Computed values

hcp zinc metal, averaged over orientations, single crystal with fully diffuse surfaces by PBEsol + a Boltzmann size-effect model -> thin-film resistivity at 295 K and 5 nm thickness 14.1 uOhm cm, thin-film resistivity at 295 K and 10 nm thickness 9.97 uOhm cm, thin-film resistivity at 295 K and 20 nm thickness 7.70 uOhm cm, thin-film resistivity at 295 K and 50 nm thickness 6.27 uOhm cm
Nb$_2$B$_3$ [Cmcm, #63], averaged over orientations, single crystal with fully diffuse surfaces by r²SCAN + a Boltzmann size-effect model (remark: not checked against measurements; its bulk resistivity comes from a calculation that missed its lab check) -> thin-film resistivity at 295 K and 5 nm thickness 23.5 uOhm cm, thin-film resistivity at 295 K and 10 nm thickness 18.0 uOhm cm, thin-film resistivity at 295 K and 20 nm thickness 15.1 uOhm cm, thin-film resistivity at 295 K and 50 nm thickness 13.4 uOhm cm
MgAu2Ga [P63/mmc], (0001) top surface, current along [11-20], single crystal with fully diffuse surfaces by r²SCAN + a Boltzmann size-effect model (remark: not checked against measurements; its bulk resistivity comes from a calculation that missed its lab check) -> thin-film resistivity at 295 K and 5 nm thickness 13.6 uOhm cm, thin-film resistivity at 295 K and 10 nm thickness 10.2 uOhm cm, thin-film resistivity at 295 K and 20 nm thickness 8.30 uOhm cm
alpha-MoSi2 [I4/mmm], (111) top surface, current in that plane and perpendicular to [1-10], single crystal with fully diffuse surfaces by r²SCAN + a Boltzmann size-effect model (remark: not checked against measurements; its bulk resistivity comes from a calculation that missed its lab check) -> thin-film resistivity at 295 K and 5 nm thickness 53.4 uOhm cm, thin-film resistivity at 295 K and 10 nm thickness 34.6 uOhm cm, thin-film resistivity at 295 K and 20 nm thickness 24.0 uOhm cm
δ-Pd$_2$Al$_3$ [P$\bar{3}$m1, #164], averaged over orientations, single crystal with fully diffuse surfaces by r²SCAN + a Boltzmann size-effect model (remark: not checked against measurements; its bulk resistivity comes from a calculation that missed its lab check) -> thin-film resistivity at 295 K and 5 nm thickness 19.8 uOhm cm, thin-film resistivity at 295 K and 10 nm thickness 13.6 uOhm cm, thin-film resistivity at 295 K and 20 nm thickness 10.1 uOhm cm, thin-film resistivity at 295 K and 50 nm thickness 7.76 uOhm cm
ZrNi$_2$Si$_2$ [I4/mmm, #139], (001) top surface, current in that plane and perpendicular to [100], single crystal with fully diffuse surfaces by r²SCAN + a Boltzmann size-effect model (remark: not checked against measurements; its bulk resistivity comes from a calculation that missed its lab check) -> thin-film resistivity at 295 K and 5 nm thickness 28.2 uOhm cm, thin-film resistivity at 295 K and 10 nm thickness 22.6 uOhm cm, thin-film resistivity at 295 K and 20 nm thickness 19.2 uOhm cm
Heusler Cu$_2$TiAl, (111) top surface, current along [10-1], single crystal with fully diffuse surfaces by r²SCAN + a Boltzmann size-effect model (remark: not checked against measurements; its bulk resistivity comes from a calculation that missed its lab check) -> thin-film resistivity at 295 K and 5 nm thickness 29.3 uOhm cm, thin-film resistivity at 295 K and 10 nm thickness 22.0 uOhm cm, thin-film resistivity at 295 K and 20 nm thickness 18.4 uOhm cm
YNi$_4$Si [Cmmm, #65], (111) top surface, current along [1-10], single crystal with fully diffuse surfaces, with the a axis shorter than b by r²SCAN + a Boltzmann size-effect model (remark: not checked against measurements; its bulk resistivity comes from a calculation that missed its lab check) -> thin-film resistivity at 295 K and 5 nm thickness 22.9 uOhm cm, thin-film resistivity at 295 K and 10 nm thickness 18.4 uOhm cm, thin-film resistivity at 295 K and 20 nm thickness 16.0 uOhm cm
TiB [Pnma], (111) top surface, current along [01-1], single crystal with fully diffuse surfaces by r²SCAN + a Boltzmann size-effect model (remark: not checked against measurements; its bulk resistivity comes from a calculation that missed its lab check) -> thin-film resistivity at 295 K and 5 nm thickness 31.7 uOhm cm, thin-film resistivity at 295 K and 10 nm thickness 24.9 uOhm cm, thin-film resistivity at 295 K and 20 nm thickness 21.4 uOhm cm
Ti$_3$B$_4$ [Immm, #71], (011) top surface, current in that plane and perpendicular to [100], single crystal with fully diffuse surfaces by r²SCAN + a Boltzmann size-effect model (remark: not checked against measurements; its bulk resistivity comes from a calculation that missed its lab check) -> thin-film resistivity at 295 K and 5 nm thickness 38.2 uOhm cm, thin-film resistivity at 295 K and 10 nm thickness 29.1 uOhm cm, thin-film resistivity at 295 K and 20 nm thickness 24.1 uOhm cm
RhB [P63/mmc], (10-11) top surface, current in that plane and perpendicular to [-12-10], single crystal with fully diffuse surfaces by r²SCAN + a Boltzmann size-effect model (remark: not checked against measurements; its bulk resistivity comes from a calculation that missed its lab check) -> thin-film resistivity at 295 K and 5 nm thickness 22.9 uOhm cm, thin-film resistivity at 295 K and 10 nm thickness 15.3 uOhm cm, thin-film resistivity at 295 K and 20 nm thickness 11.0 uOhm cm
SrAg2Si2 [I4/mmm], (101) top surface, current in that plane and perpendicular to [010], single crystal with fully diffuse surfaces by r²SCAN + a Boltzmann size-effect model (remark: not checked against measurements; its bulk resistivity comes from a calculation that missed its lab check) -> thin-film resistivity at 295 K and 5 nm thickness 18.8 uOhm cm, thin-film resistivity at 295 K and 10 nm thickness 13.8 uOhm cm, thin-film resistivity at 295 K and 20 nm thickness 11.0 uOhm cm
YNi$_4$B [P6/mmm, #191], (0001) top surface, current along [11-20], single crystal with fully diffuse surfaces by r²SCAN + a Boltzmann size-effect model (remark: not checked against measurements; its bulk resistivity comes from a calculation that missed its lab check) -> thin-film resistivity at 295 K and 5 nm thickness 45.0 uOhm cm, thin-film resistivity at 295 K and 10 nm thickness 37.2 uOhm cm, thin-film resistivity at 295 K and 20 nm thickness 32.9 uOhm cm
CsCl-type LuPd [Pm-3m], (111) top surface, current along [10-1], single crystal with fully diffuse surfaces by r²SCAN + a Boltzmann size-effect model (remark: not checked against measurements; its bulk resistivity comes from a calculation that missed its lab check) -> thin-film resistivity at 295 K and 5 nm thickness 17.8 uOhm cm, thin-film resistivity at 295 K and 10 nm thickness 12.7 uOhm cm, thin-film resistivity at 295 K and 20 nm thickness 10.1 uOhm cm
half-Heusler MgPtSb [F$\bar{4}$3m, #216], (001) top surface, current in that plane and perpendicular to [110], single crystal with fully diffuse surfaces by r²SCAN + a Boltzmann size-effect model (remark: not checked against measurements; its bulk resistivity comes from a calculation that missed its lab check) -> thin-film resistivity at 295 K and 5 nm thickness 23.2 uOhm cm, thin-film resistivity at 295 K and 10 nm thickness 17.6 uOhm cm, thin-film resistivity at 295 K and 20 nm thickness 14.5 uOhm cm
Heusler Cu2HfAl [Fm-3m], averaged over orientations, single crystal with fully diffuse surfaces by r²SCAN + a Boltzmann size-effect model (remark: not checked against measurements; its bulk resistivity comes from a calculation that missed its lab check) -> thin-film resistivity at 295 K and 5 nm thickness 24.5 uOhm cm, thin-film resistivity at 295 K and 10 nm thickness 18.6 uOhm cm, thin-film resistivity at 295 K and 20 nm thickness 15.6 uOhm cm, thin-film resistivity at 295 K and 50 nm thickness 13.9 uOhm cm